Calculations on Ga1 K2 O4 Y1 [P2/m] with PBEsol yield an E_f of -2.2 eV atom⁻¹.
With r²SCAN, we obtain for Se1 Sr1 [P63/mmc] (remark: without LO-TO splitting) a highest optical phonon frequency at Γ of 184 cm^-1.
With EAM (force field), we obtain for Ag1 Mo4 [I4/m] a volume per atom of 16 Å³ per atom.
Calculations on ZrPtNi4 [F-43m] (at 2.5 GPa) with HSE06 yield a softest optical mode frequency at q = 0 (negative if unstable) of 128.9 cm^-1.
With LDA, we obtain for wurtzite ZnTe [P63mc] (uniaxial strain ε = -1.5% along [11-20]) a strain energy per atom of 1.466 meV per atom and a uniaxial stress (tension positive) of -1.131 GPa.
Calculations on chalcopyrite MgSiAs2 (+3% (001) biaxial strain) with HSE06 yield an out-of-plane strain ε⊥ for the (001) orientation of -4.458 %.
With PBEsol, we obtain for Cl6 K1 Re1 [R-3] a bulk modulus B0 of 12 GPa.
With HSE06, we obtain for O7 Sc2 Si2 [P21/c] a theoretical electronic band gap of 6.6 eV.
Calculations on BaV2F6 [P-31m] with HSE06 (remark: not the ground state) yield a volume per atom of 16 Å³ per atom.
With HSE06, we obtain for Eu2Cu2SiGe [P-6m2] (on the lattice of Ca2Cu2SiGe) (remark: doubtful: it relaxed to a cell whose proportions differ from the given one's by over 8%) a total magnetic moment per atom of 2.3 μB/atom.
Calculations on Al3 Ga1 P2 Sb2 [P-4m2] (uniaxial strain ε = +1% along [001]) with r²SCAN yield a strain energy per atom of 0.547 meV per atom and a uniaxial stress (tension positive) of 0.722 GPa.
Calculations on Al1 In3 N1 P3 [Cm] with PBE0 yield a volume per atom of 21 Å³ per atom.
With PBEsol, we obtain for B2 Nb1 O6 Rb1 [R-3] a second-order elastic constant C33 of 31.48 GPa, a second-order elastic constant C44 of 12.53 GPa, a VRH Poisson's ratio of 0.238, a polycrystalline longitudinal elastic wave velocity vl of 4.968 km/s, an aggregate shear-wave velocity VS of 2.913 km/s and a Debye characteristic temperature from elastic data of 407.0 K.
With r²SCAN, we obtain for Ba1 Mg2 Sb2 [P-3m1] an E_f of -1.0 eV atom⁻¹.
Calculations on Bi1 Cs1 S1 Te1 [R3m] with LDA yield an electron effective mass of 0.15 m_0.
With r²SCAN, we obtain for Mg2 Pb1 S2 Se2 Sn1 [Cm] (uniaxial strain ε = +2% along [001]) a unit-cell parameter a of 13.80 Å, a b lattice parameter of 3.951 Å, a cell length c of 6.927 Å, a mass density of 5.299 g cm⁻³, an average distance from each atom to its closest neighbor of 2.700 Å and a shortest Pb–neighbor distance in the first coordination shell of 2.940 Å.